Computed values

Formula; Symmetry; System; Functional; Remark; Result
CuLa2O6Pd; -; slab cut parallel to the (11-20) plane, roughly 8 Å in thickness, outermost O sites occupied by Se; PBEsol+U; doubtful: a missing or small moment may come from starting with too little spin, or none; theoretical band gap 0.0 eV
Ba2Se3; Cmc21; (010) surface, d_slab = 13.2 Å; PBEsol; -; ionization energy 4.3 eV
Al5AsP3Sb; R3m; tellurium substitutional on phosphorus (site 2 of 3), 1-in-12 replacement; LDA; doubtful; "net spin moment of the cell 0.000 μB; largest spin moment on one atom 0.000 μB"
F6KP; R-3; (11-20) surface, d_slab = 11.0 Å; PBEsol; -; ionization energy 9.1 eV
BiGaSe3; P-1; neutral F interstitial, 30-atom cell; PBEsol; -; largest shift of a host atom 0.504 Å
PbCuF4; C2/m; (010) surface, 11.5 Å film; PBEsol; -; surface energy 0.3 J/m²
MoNb2W; F-43m; neutral niobium-on-molybdenum antisite, 32-atom simulation cell, with respect to the elemental phases; rMS-RPBEl; doubtful: it includes the strain energy of another functional's geometry; formation energy 0.1 eV
Al2AuCuSe4; I-4; -; SCAN; -; formation energy -0.6 eV per atom
Hf4TiC5; -; (100) film, about 7 Å thick ({310} on the underlying cubic axes), with Si for the outermost C; r²SCAN; -; density of states within about 0.2 eV of the Fermi level 0.337 states/eV per atom
LaAsS; Pnma; neutral As-on-S antisite, 48-atom cell, from the pure elements; PBEsol; -; formation energy 2.9 eV
Mn5Si3-type Si3Y5; -; silver substitutional on yttrium (8-fold site), 1-in-30 replacement; PBEsol; -; density of states within about 0.4 eV of the Fermi level 0.677 states/eV per atom
AlGa2Hf2; Fdd2; (100) surface, d_slab = 4.7 Å; HSE06; -; work function 4.1 eV